| formula | symmetry | system | functional | result |
|---|---|---|---|---|
| ordered CoAs0.25P0.75(001) | P21/m, No. 11 | - | RPBE | DFT (RPBE) adsorption energy for H* -0.01 eV |
| iron nickel germanide (FeNi5Ge3) | P63/mcm, No. 193 | (10-10) surface plane, slab: large | RPBE | DFT (RPBE) adsorption energy for H* -0.32 eV; DFT (RPBE) adsorption energy for S* -0.95 eV; DFT-RPBE ΔΔE_ads(H − S) 0.63 eV |